Simulation summary

According to r2SCAN, interstitial Rh in amorphous TaN (relaxed from the largest voids, mean over sites) (remark: a learned potential made the glass) has a Bader partial charge of rhodium at rest, not at the saddle point of -0.44 e, an atoms-in-molecules (AIM) volume of Rh at its stable site of 17.7 Å3, a magnetic moment of Rh at rest of 0.0 Bohr magnetons and a nearest-neighbor distance of Rh in the relaxed structure of 2.10 Å. According to rev-vdW-DF2//r2SCAN+rVV10, the reaction [C6H6N]* + Ru(EtCp)2 → EtCp* + [C6H6N]Ru(EtCp) (Ru(EtCp)2 = bis(ethylcyclopentadienyl)ruthenium) at a full inhibitor layer of aniline (bound by aniline + OH* → C6H6N* + H2O; 3.6 per nm²), less one molecule per cell, on wz-CoO(0001) with 5.7 bridging OH nm⁻², as a model of the native oxide on cobalt (1.40 nm² cell) (remark: not checked against measurements; from a constrained structure, not a true saddle; this method nearly closes the oxide's gap) has an E$_{TS}$ − E(separated reactants) of 2.17 eV and a ΔE‡ (from the adsorbed state) of 3.17 eV. At the r2SCAN with HSE06 band edges level, W on Ti's site in anatase TiO2 (I41/amd) (with the pure elements as reservoirs) (remark: not checked against measurements) shows an E$_{form}$ (E$_{F}$ at midgap) of 0.90 eV and a favoured charge state with the Fermi energy at the middle of the band gap of 2 e. According to r2SCAN+rVV10, the band of the umbrella of CH3 bonded to Si (mixed with the rock of CH3 bonded to N; 2 modes per cell) at the reacting site after the step O-H* + SiMe2(NMe2)2 → O-SiMe2(NMe2)* + HNMe2 on α-cristobalite SiO2(101) with 4.9 single silanols per nm² (1.6 nm² cell) (remark: not checked against measurements; the product may have lower forms) has an infrared intensity I$_{⊥}$ (per cell, field perpendicular to the surface plane) of 11 km/mol. At the rev-vdW-DF2//r2SCAN+rVV10 level, the reaction Al(CH3)2* + F* → AlF(CH3)2(g) at the added Al atom (originally bonded to 5 F) on AlF$_{3}$/α-AlF$_{3}$(01-12) with one AlF$_{3}$ unit added (1.92 nm² cell) (remark: not checked against measurements) shows an etch product desorption energy of 2.54 eV. According to a mean-field microkinetic model on optB88-vdW//rev-vdW-DF2 (worse than guessing on published processes), CoSi growth by thermal ALD from Co(C5H5)(CO)2 and then SiH$_{3}$Cl on CoSi(100) with Co/Si termination (doses: 10 Pa for 2 s then 100 Pa for 10 s, with 5 s purges) (remark: this model missed its lab check; growth from the precursor alone may be false; the model has no sink for the precursor's carbon, so any that stays limits growth; some by-products' volatility is assumed; no growth of CoSi, with solid SiC favoured; that may be false, as this functional puts deposition too far uphill; not yet steady) has a net growth per cycle (GPC) of Co at 200 °C of 0.00 atoms/nm² and a net growth per cycle (GPC) of Si at 200 °C of 0.00 atoms/nm². At the HSE06 on r2SCAN geometries level, an In atom (neighbours O at 2.03, 2.13, 2.13 and 2.22 Å; nearest metal Ga at 2.93 Å; 2.25 Å from the defect) at an O vacancy (charge +1; the missing O was bonded to 2 In and 1 Ga; nearest metals Ga at 1.9 Å, In at 2.2 Å, In at 2.3 Å, Zn at 2.9 Å and In at 3.7 Å) in a-In–Ga–Zn–O with cation ratio In:Ga:Zn = 1:2:1 (remark: a learned potential made the glass; this form is never the stable one in HSE06) shows a site-projected s spin magnetisation (PAW sphere) of 0.018 electrons, a p-electron spin moment of the atom within its PAW sphere of 0.017 electrons and a n$_{d}$↑ − n$_{d}$↓ in the atom's PAW sphere of 0.006 electrons. According to transition-state theory on RPBE//r2SCAN+rVV10, the etch step (*O)(*Si)(*SiH)SiF + HF(g) + H2O(g) → (*O)(*Si)SiF2 + *SiH2 + H2O(g) (HF breaking the Si-Si dimer bond, with H2O as the proton's relay; O inserted in one of its back bonds) on Si(100)-(2×1) surface with every surface dimer terminated by one H per atom (1.18 nm² cell) (remark: r2SCAN+rVV10 missed its lab check on barriers) has a log10 k (k in s⁻¹) at 25 °C, starting from the adsorbed state of -9.2. According to detailed balance with unit sticking on r2SCAN+rVV10//rev-vdW-DF2, TiBr$_{4}$* on Al-terminated Al$_{3}$Ti(110) (remark: the same calculation in rev-vdW-DF2 missed its lab check on binding energies; may include the slab's own magnetism; the program warned about an electronic state) has a log₁₀ of the desorption rate coefficient in s⁻¹ at 200 °C of -8.2, a log₁₀ of the desorption rate coefficient in s⁻¹ at 300 °C of -3.8 and a log₁₀ of the desorption rate coefficient in s⁻¹ at 400 °C of -0.7. According to PBEsol, wurtzite-structure AlN containing 25 at.% magnesium and 12.5 at.% tantalum relative to total cations ((0001) film at -1% biaxial strain, one quasi-random Al30Mg12Ta6N48 cell, single domain) (remark: not checked against measurements) has a C11 of 296 GPa, a C12 of 134 GPa, a C13 of 111 GPa, a C33 of 237 GPa and a C44 of 81 GPa. At the r2SCAN+rVV10 level, a free-standing (001) slab of monoclinic (P21/c) ZrO$_{2}$ with 8 cation layers (bare) (remark: the same calculation in HSE06 missed its lab check; the k-mesh can miss a band edge) shows an IE from the bulk valence band edge (two-face mean) of 7.60 eV. According to ωB97M-V/C-PCM//B3LYP-D4 with no outer waters and a literature proton hydration energy, the solution-phase ionization [WOF$_{5}$]⁻ + H$_{2}$O ⇄ [WOF$_{5}$(OH)]²⁻ + H⁺ (solvent: water) (remark: the same calculation in ωB97M-V/SMD missed its lab check) has an acid dissociation constant (pKa) at 25 °C of 12.2. At the PBE0-D3(BJ)/SMD//B3LYP-D4 with 12 explicit outer waters level, the complexation reaction [TaO(OH)$_{3}$(H$_{2}$O)$_{2}$] + HNO$_{2}$ ⇌ [Ta(NO$_{2}$)(OH)$_{4}$(H$_{2}$O)] + H$_{2}$O in aqueous medium (ligand, in any protonation state: nitrite) (remark: not checked against measurements, and ωB97M-V/SMD's mean absolute error on binding constants is 1.8 log units) shows a log K at 25 °C of 3.1. According to optB88-vdW//rev-vdW-DF2, Ru(C6H6)(tmm) adsorbed on Ru(0001) (tmm: trimethylenemethane) (remark: the same calculation in rev-vdW-DF2 missed its lab check) has a binding energy to the surface (negative if bound) of -1.64 eV and a ΔE$_{f}$ (vs. Ru(s), CH$_{4}$(g), H$_{2}$(g)) of 10.56 eV. According to ωB97M-V//ωB97X-D3(BJ), the gas-phase dissociation GeH3Cl⁻ → GeH2Cl + H⁻ (remark: not checked against measurements) has an E$_{diss}$ at 0 K of 2.88 eV. According to HSE06, Be on C's site in C (Fd-3m) (net spin 2 μB at charge 0 and 1 μB at charge -1) (remark: the spin is unsure; such values missed their lab check) has an emission FWHM at 0 K for hole capture in charge state -1 of 0.39 eV. According to LAK ΔSCF on r2SCAN geometries, a Zn atom (neighbours O at 1.92, 1.96, 1.97 and 1.99 Å; nearest metal Zn at 2.90 Å) in a-Ga-Zn-O (cation ratio Ga:Zn = 1:5) (defect-free, quenched sample 1) (remark: not checked against measurements; a learned potential made the glass) has a Zn 2p XPS binding energy shift vs. the mean over Zn atoms in the defect-free film of -0.13 eV. According to r2SCAN with HSE06 band edges, interstitial Ag in alpha-Si3N4 (P31c) (remark: a lower state may be missing; less sure for a partly filled d or f shell; a charge may not be stable; the host's gap may be too narrow) has a (+/0) donor level above the valence band of 4.89 eV, a (+/0) donor level below the conduction band of 1.24 eV, a (0/-) acceptor level above the valence band of 5.01 eV and a (0/-) acceptor level below the conduction band of 1.12 eV. According to ωB97M-V//ωB97X-D3(BJ), the gas-phase DEA channel GaCl$_{3}$(thf) + e⁻ → Cl⁻ + GaCl$_{2}$(thf) (thf: tetrahydrofuran) (remark: not checked against measurements) has a thermochemical threshold E$_{th}$(0 K) of 0.91 eV. At the HSE06 level, a copper–nitrogen defect pair (Cu$_\text{Zn}$–N$_\text{O}$) in wurtzite zinc monoxide (P6$_{3}$mc) (charge 0, spin 1, about C1 symmetry, nucleus: O with 4 Zn at 1.96 to 1.99 Å, 3.72 Å from the atom with the most spin) shows a ¹⁷O HFC principal value A$_{ii}$ (lowest in magnitude) of -0.32 MHz, an intermediate-magnitude principal value of the ¹⁷O hyperfine tensor of -0.35 MHz, a principal component of A(¹⁷O) with the largest absolute value of -8.47 MHz and a core-polarization contribution to the ¹⁷O isotropic hyperfine coupling constant of 2.16 MHz. At the r2SCAN level, a Ga atom (bonded to 4 O; 3.71 Å from the defect) at an O vacancy holding one H (charge +1; as H on metal; the missing O was bonded to 2 In and 1 Zn; nearest metals In at 2.1 Å, Zn at 2.5 Å, In at 2.6 Å, Zn at 2.9 Å and Zn at 3.7 Å) in low-density non-crystalline InGaZnO$_{4}$ (mass density 4.75 g/cm³) (remark: not checked against measurements; a learned potential made the glass; without the cell's charged background, about 0.2 eV higher per unit of positive charge; with the core hole its sign may differ) shows a Ga 1s binding energy shift without final-state effects, relative to the Ga average in the defect-free film of 0.56 eV and a ΔE$_{B}$(Ga 1s, initial state) with respect to the same site in the defect-free cell of 0.18 eV. According to r2SCAN-D4/SMD//B3LYP-D4, the aqueous cleavage of the Si-C bond of Si(OH)3-CH=CH2 (a cluster model of a low-k film, as made or after a plasma) by HF (3 further explicit waters, etchant at 1 mol/L, associative path) (remark: this method missed its lab check) has a ΔG(separated reactants → reactant complex) at 25 °C of 11.6 kJ/mol, an activation free energy ΔG‡ from the isolated reactants to TS1 at 25 °C (H transfer with formation of the Si-F bond) of 55.1 kJ/mol, a free energy of the adduct intermediate relative to the isolated reactants at 25 °C of 48.7 kJ/mol, a Gibbs energy at 25 °C of the second transition state, where the Si–C bond is cleaved and hydrogen is transferred, referenced to infinitely separated reactants of 111.8 kJ/mol and a Gibbs free energy of the product complex relative to the separated reactants at 25 °C of -99.8 kJ/mol. At the r2SCAN+rVV10//rev-vdW-DF2 level, dissociation of adsorbed SiFI$_{2}$ into SiFI* and I* on Si-terminated TaSi$_{2}$(10-12) (remark: the same calculation in rev-vdW-DF2 missed its lab check) shows an activation energy (E$_{a}$) relative to the adsorbed reactant state of 0.11 eV. At the RPBE//rev-vdW-DF2 level, adsorbed CH$_{2}$CH$_{2}$I on Mo(110) with preadsorbed CH$_{2}$CHCH$_{2}$ at 2.7 per nm² (1.12 nm² cell) (remark: the same calculation in rev-vdW-DF2 missed its lab check on clean surfaces) shows a ΔE$_{form}$ with CH$_{4}$, HI and H$_{2}$ gases as the energy reference of 2.09 eV.